According to an optimally tuned hybrid (PBE-based), Ga2ZnO4 spinel has a tuned short-range Hartree–Fock exchange fraction of 26.0 % and a Wannier function spread (tuning orbital) of 1.22 Å².